DFT results

Crystal  Symmetry  Case  Functional  Result
ordered Cd0.5Hg0.5Se0.25Te0.75  R3m  -  r2SCAN  unit-cell parameter a 4.582 Å; unit cell dimension c 44.67 Å; density 6.673 g/cm^3; ⟨dNN⟩ 2.772 Å; distance from tellurium to the closest atom in its first coordination shell 2.823 Å; longest Te bond length in the first coordination shell 2.845 Å
Ag3Zn3Sn2  Pm  -  r2SCAN  unit-cell parameter a 5.680 Å; b-axis length 4.315 Å; unit cell dimension c 6.165 Å; density 8.322 g/cm^3; ⟨dNN⟩ 2.736 Å; β angle of the conventional unit cell 91.10 degrees
Lu2FeCoC2  Pmmm  -  PBEsol  unit-cell parameter a 3.541 Å; b-axis length 3.603 Å; unit cell dimension c 6.499 Å; density 9.788 g/cm^3; ⟨dNN⟩ 1.993 Å; distance from iron to the closest atom in its first coordination shell 1.802 Å
InGa2Al3N6  Cm  at 4 GPa  PBE  unit-cell parameter a 11.78 Å; b-axis length 3.200 Å; unit cell dimension c 7.639 Å; density 5.011 g/cm^3; ⟨dNN⟩ 1.919 Å; distance from nitrogen to the closest atom in its first coordination shell 1.868 Å